Computed values

## hexagonal Laves phase Fe2Ta
revTPSS results
spin moment of Ta: 0.11 μB
spin moment of Fe: 1.57 μB